DFT results

Task: estimate the HSE06-D3(BJ)//r²SCAN+rVV10 result for the reaction O-H* + Y(MeCp)3 → O-Y(MeCp)2* + MeCpH (Y(MeCp)3 = tris(methylcyclopentadienyl)yttrium) on amorphous HfO$_{2}$ with 6.7 OH/nm² (1.19 nm² cell) (remark: r2SCAN+rVV10 missed its lab check on barriers; a lower path may exist; one patch of a glass that a learned potential made).
Answer: ΔE$_{TS}$ (vs. separated reactants) -1.04 eV

Q: What does rev-vdW-DF2//r²SCAN+rVV10 give for the reaction O-[C6H11]* + MoO2Cl2 → O-MoOCl2(O[C6H11])* at a full inhibitor layer of 3-hexyne (bound by hexyne + H* → C6H11*; 2.8 per nm²), less one molecule per cell, on wurtzite CoO(0001) with 5.7 bridging OH per nm² (a model of cobalt's native oxide) (1.40 nm² cell) (remark: not checked against measurements; an unconfirmed saddle; its electronic state is in doubt; this method nearly closes the oxide's gap)?
A: The ΔE$_{TS}$ (vs. separated reactants) is -0.10 eV and the barrier height measured from the adsorbed state is 1.88 eV.

Task: estimate the rev-vdW-DF2//r²SCAN+rVV10 result for the reaction [C4H10O3P]* + HfI4 → I* + [C4H10O3P]HfI3* at a full inhibitor layer of butylphosphonic acid (bound by BuPO3H2 → PC4H10O3* + ½ H2; 5.4 per nm²), less one molecule per cell, on bare Cu(111) slab (1.48 nm² cell) (remark: not checked against measurements; a lower path may exist; the reference layer relaxed to a lower form; the top may be a constrained point on the way into the layer).
Answer: ΔE$_{TS}$ (vs. separated reactants) 2.07 eV

Task: estimate the optB88-vdW//r²SCAN+rVV10 result for the reaction Ru(tmm)(CO)3 → Ru(tmm)(CO)2* + CO* (Ru(tmm)(CO)3 = tricarbonyl(trimethylenemethane)ruthenium) at a full inhibitor layer of 1,3-diisopropylimidazol-2-ylidene (bound by IiPr → C9H15N2* + ½ H2; 1.9 per nm²) on bare Ru(0001) slab (1.57 nm² cell) (remark: not checked against measurements; a higher saddle may lie on the way; a spectator ligand has slipped on or left its metal; from a constrained structure, not a true saddle; the inhibitors move aside, over an unknown barrier).
Answer: ΔE$_{TS}$ (vs. separated reactants) 1.45 eV, barrier height measured from the adsorbed state 2.03 eV and shift of the transition-state energy by the inhibitor, inhibited less uninhibited surface, each at its best site 4.60 eV

Q: What does rev-vdW-DF2//r²SCAN+rVV10 give for the reaction O-[C3H9Si]* + Co(iPr-amd)2 → O-Co(iPr-amd)* + [C3H9Si]iPr-amd (Co(iPr-amd)2 = bis(N,N'-diisopropylacetamidinato)cobalt) at a full inhibitor layer of (dimethylamino)trimethylsilane (bound by SiMe3(NMe2) + H* → SiC3H9* + C2H7N; 0.7 per nm²) on SiOCH, modeled as methylated amorphous SiO$_{2}$ with 2.8 Si-CH$_{3}$ and 1.4 OH per nm² (1.45 nm² cell) (remark: not checked against measurements; one patch of a glass that a learned potential made; the slab may have a lower form)?
A: The ΔE$_{TS}$ (vs. separated reactants) is 1.67 eV, the barrier height measured from the adsorbed state is 2.41 eV, the reaction energy with the products still adsorbed, referenced to the separated reactants is 0.69 eV and the energy of the separated products relative to the separated reactants is 1.15 eV.

Task: estimate the optB88-vdW//r²SCAN+rVV10 result for the reaction C10H23OSi* + H2 → C10H24OSi + H* at a full inhibitor layer of (dimethylamino)dimethyl(octyl)silane (bound by SiMe2(nOct)(NMe2) + H* → SiC10H23* + C2H7N; 2.7 per nm²) on amorphous Al$_{2}$O$_{3}$ with 7.2 OH/nm² (1.11 nm² cell) (remark: r2SCAN+rVV10 missed its lab check on layers' densities and losses; crowded by its periodic images; one patch of a glass that a learned potential made; the slab has a lower form).
Answer: ΔE$_{TS}$ (vs. separated reactants) 1.71 eV

Q: What does optB88-vdW//r²SCAN+rVV10 give for the reaction AlHMe2 → C2H6Al* + H* (by C-H scission, on the surface's metal atoms; AlHMe2 = hydridodimethylaluminium) at a full inhibitor layer of aniline (bound by aniline → C6H6N* + ½ H2; 4.5 per nm²) on bare TiN(100) slab (1.78 nm² cell) (remark: not checked against measurements; an unconfirmed saddle)?
A: The ΔE$_{TS}$ (vs. separated reactants) is 1.92 eV, the barrier height measured from the adsorbed state is 2.52 eV and the shift of the transition-state energy by the inhibitor, inhibited less uninhibited surface, each at its best site is 2.39 eV.

Q: What does rev-vdW-DF2//r²SCAN+rVV10 give for the reaction CoCp2 → Co(C5H5)* + C5H5* (CoCp2 = bis(cyclopentadienyl)cobalt) at a full inhibitor layer of aniline (bound by aniline → C6H6N* + ½ H2; 2.0 per nm²), less one molecule per cell, on bare Co(0001) slab (1.47 nm² cell) (remark: not checked against measurements; from a constrained structure, not a true saddle; the top may be a constrained point on the way into the layer)?
A: The ΔE$_{TS}$ (vs. separated reactants) is -0.46 eV and the shift of the transition-state energy by the inhibitor, inhibited less uninhibited surface, each at its best site is 0.40 eV.

Q: What does RPBE//r²SCAN+rVV10 give for the reaction Mo(NtBu)2(NMe2)2 → Mo(NtBu)2(NMe2)* + NMe2* (Mo(NtBu)2(NMe2)2 = bis(tert-butylimido)bis(dimethylamido)molybdenum) on disordered RuO2 layer on Ru(0001), with 3.8 OH per nm² (a model of ruthenium's native oxide) (1.57 nm² cell) (remark: r2SCAN+rVV10 missed its lab check on barriers; its electronic state is in doubt; one patch of a glass that a learned potential made)?
A: The ΔE$_{TS}$ (vs. separated reactants) is 2.66 eV.

Q: What does r²SCAN+rVV10 give for the reaction [C4H9S]* + Ru(tmm)(CO)3 → [C4H9S]Ru(tmm)(CO)2* + CO (Ru(tmm)(CO)3 = tricarbonyl(trimethylenemethane)ruthenium) at a full inhibitor layer of butanethiol (bound by BuSH → C4H9S* + ½ H2; 5.0 per nm²) on Mo(110)-(2×1)-O (0.5 ML, threefold hollow sites) (1.82 nm² cell) (remark: not checked against measurements; from a constrained structure, not a true saddle)?
A: The ΔE$_{TS}$ (vs. separated reactants) is 2.67 eV and the barrier height measured from the adsorbed state is 3.23 eV.

Task: estimate the r²SCAN+rVV10 result for the reaction Ru(EtCp)2 → C14H17Ru* + H* (by C-H scission; Ru(EtCp)2 = bis(ethylcyclopentadienyl)ruthenium) at a full inhibitor layer of bis(dimethylamino)dimethylsilane (bound by SiMe2(NMe2)2 + H* → SiC4H12N* + C2H7N; 2.0 per nm²) on a-MoO$_{3}$ with 4.1 OH/nm² (Mo native oxide model) (1.46 nm² cell) (remark: not checked against measurements; a structure isn't fully relaxed; from a constrained structure, not a true saddle; one patch of a glass that a learned potential made).
Answer: ΔE$_{TS}$ (vs. separated reactants) 1.09 eV, barrier height measured from the adsorbed state 1.85 eV and shift of the transition-state energy by the inhibitor, inhibited less uninhibited surface, each at its best site 1.04 eV

Task: estimate the r²SCAN+rVV10 result for the reaction Ru(EtCp)2 → C14H17Ru* + H* (by C-H scission, on the surface's metal atoms; Ru(EtCp)2 = bis(ethylcyclopentadienyl)ruthenium) at a full inhibitor layer of aniline (bound by aniline → C6H6N* + ½ H2; 3.5 per nm²), less one molecule per cell, on W(110)-(2×1)-O (0.5 ML, threefold hollow sites) (1.70 nm² cell) (remark: not checked against measurements).
Answer: ΔE$_{TS}$ (vs. separated reactants) 0.12 eV, barrier height measured from the adsorbed state 1.32 eV, shift of the transition-state energy by the inhibitor, inhibited less uninhibited surface, each at its best site 0.61 eV and reaction energy with the products still adsorbed, referenced to the separated reactants -1.02 eV

Q: What does r²SCAN+rVV10 give for the reaction Ru(cymene)(chd) → C16H21Ru* + H* (by C-H scission, and then H2O leaves to the gas, taking the surface's OH with it; Ru(cymene)(chd) = (1,3-cyclohexadiene)(p-cymene)ruthenium) on Cu2O(100) with 5.6 bridging OH per nm² (a model of copper's native oxide) (1.43 nm² cell) (remark: this method missed its lab check on barriers; a lower path may exist)?
A: The ΔE$_{TS}$ (vs. separated reactants) is 0.26 eV.

Task: estimate the optB88-vdW//r²SCAN+rVV10 result for the reaction Mo(CO)6 → MoC6O6(NH2)* (in which the surface's Si-N bond parts, with what it took from the surface in brackets) at a full inhibitor layer of octylphosphonic acid (bound by OctPO3H2 + NH2* → PC8H18O3* + NH3; 4.3 per nm²) on NH$_{2}$/NH-terminated amorphous Si$_{3}$N$_{4}$ (4.3 NH$_{2}$/nm², 4.3 NH/nm²) (1.16 nm² cell) (remark: not checked against measurements; from a constrained structure, not a true saddle; its edge-sharing tetrahedra may be unusually reactive; one patch of a glass that a learned potential made; other bonds change too; the slab has a lower form).
Answer: ΔE$_{TS}$ (vs. separated reactants) 7.92 eV, barrier height measured from the adsorbed state 8.56 eV and shift of the transition-state energy by the inhibitor, inhibited less uninhibited surface, each at its best site 7.02 eV